Simulation summary

Ta2V2GeSi7 (space group Imm2) by PBE -> formation enthalpy -0.34 eV atom⁻¹
TaSi2CGe2 (space group P3m1) by PBE -> formation enthalpy 0.32 eV atom⁻¹
Na2SnMoO6 (space group R-3) by PBE (remark: doubtful: it includes the strain energy of another functional's geometry) -> formation enthalpy -1.78 eV atom⁻¹
VNbO4 (space group Imm2) by TPSS (remark: doubtful: it includes the strain energy of another functional's geometry) -> formation enthalpy -2.35 eV atom⁻¹
HfMoN2 (space group Imm2) by PBEsol (remark: doubtful: it includes the strain energy of another functional's geometry) -> formation enthalpy -1.12 eV atom⁻¹
AlBNP (space group P3m1) by PBE+D3(BJ) -> formation enthalpy 0.03 eV atom⁻¹
LaFe2P2 (space group I4/mmm) by PET-OMat-S (machine-learned potential) -> formation enthalpy -1.01 eV atom⁻¹
Ti3Mo3Ga4 (space group Amm2) by r²SCAN (remark: doubtful: it includes the strain energy of another functional's geometry) -> formation enthalpy -0.35 eV atom⁻¹
Rb2PbCdCl6 (space group P4/mmm) by PBEsol -> formation enthalpy -1.47 eV atom⁻¹
InGa2AlS6 (space group Cm) by rSCAN (remark: doubtful: it includes the strain energy of another functional's geometry) -> formation enthalpy -0.84 eV atom⁻¹
InB7P5As3 (space group Cm) by vdW-DF-C09 -> formation enthalpy -0.10 eV atom⁻¹
ordered Mg0.375Zn0.625Te (space group Pmm2), Pmm2 atomic arrangement with 54% mixed pairs by PET-MAD-S 1.6 (machine-learned potential) -> formation enthalpy -0.77 eV atom⁻¹